{"formula": "Hf2CN", "sg": "P4/mmm", "xc": "SevenNet-0 (machine-learned potential)", "volume [A^3/atom]": 12.1}
{"formula": "SnO2(100) surface", "sg": "P42/nmc", "case": "10.8 Å film", "xc": "RPBE", "remark": "doubtful: it includes the strain energy of another functional's geometry", "surface energy γ [J/m²]": 0.59}
{"formula": "Zr3S4Se2", "sg": "C2/m", "case": "ultrathin sheet, 1 layer", "xc": "PBE+D3(BJ)", "mean distance to the closest neighbouring atom [Å]": 2.580, "height difference Δz between the highest and lowest atoms [Å]": 3.310, "lattice parameter along the a axis [Å]": 3.685, "lattice parameter b [Å]": 19.11}
{"formula": "GeSb2Se4", "sg": "R3m", "xc": "DFT (LDA)", "remark": "doubtful: the gap is so narrow that the bands may be inverted", "hole eff. mass (directional harmonic avg.) [m_0]": 0.143}
{"formula": "CsCl-type RuAl", "case": "platinum at the ruthenium position, 1 in 16", "xc": "DFT (r2SCAN)", "lattice parameter along the a axis [Å]": 2.985, "average distance from the impurity site to the 8 nearest atoms [Å]": 2.626, "relative variation of the volume per atom [%]": 0.230}
{"formula": "BiSbSeTe2", "sg": "P1", "case": "tin at the bismuth position (next to 4 Se and 2 Te), 1 in 6", "xc": "optB86b-vdW", "calculated electronic gap between occupied and empty levels [eV]": 0.000}
{"formula": "Li3PSe4(100) surface", "sg": "I-42m", "case": "11.9 Å film", "xc": "DFT (PBE)", "mean distance to the closest neighbouring atom [Å]": 2.332, "geometric slab thickness excluding atomic radii [Å]": 11.33, "shortest interatomic contact [Å]": 2.205}
{"formula": "TiNbO4(010) surface", "sg": "Pnc2", "case": "4.7 Å film", "xc": "MACE-MPA-0 (machine-learned potential)", "surface energy γ [J/m²]": 1.01}
{"formula": "ordered In0.2Ga0.4Al0.4As(11-20) surface", "sg": "R3m", "case": "8.1 Å film", "xc": "DFT (PBEsol)", "surface energy γ [J/m²]": 0.66}
{"formula": "ordered Ba0.5Sr0.5FI", "sg": "R-3m", "case": "rubidium at the barium position, 1 in 4", "xc": "DFT (PBEsol)", "lattice parameter along the a axis [Å]": 4.179, "unit-cell parameter c [Å]": 36.94, "average distance from the impurity site to the 6 nearest atoms [Å]": 3.400, "relative variation of the volume per atom [%]": -1.739}
{"formula": "rhombohedral BaTiO3", "case": "nitrogen at the oxygen position, 4.76% N", "xc": "DFT (PBEsol)", "total spin magnetic moment of the cell [μ_B]": 1, "largest atomic spin magnetic moment [μ_B]": 0.525}
{"formula": "NbS2", "case": "ultrathin sheet", "xc": "revPBE", "work function φ [eV]": 5.89}
{"formula": "WSiC2", "sg": "P3m1", "case": "neutral vacant silicon site, 36-atom cell, from the pure elements", "xc": "DFT (PBEsol)", "E_form [eV]": 4.52}
{"formula": "GeSSe", "case": "ultrathin sheet", "xc": "DFT (PBE)", "lattice parameter along the a axis [Å]": 3.536, "lattice parameter b [Å]": 6.125, "height difference Δz between the highest and lowest atoms [Å]": 3.091}
{"formula": "geikielite (MgTiO3)", "sg": "R-3", "case": "N substituting for O, 4.17% N", "xc": "DFT (PBEsol)", "lattice parameter along the a axis [Å]": 5.055, "unit-cell parameter c [Å]": 13.88, "average distance from the impurity site to the 4 nearest atoms [Å]": 2.084, "relative variation of the volume per atom [%]": 0.578}
{"formula": "rhombohedral LaOF", "sg": "R-3m", "case": "(11-20) surface, 8.0 Å film", "xc": "DFT (PBE)", "ionization potential (IP) [eV]": 4.76}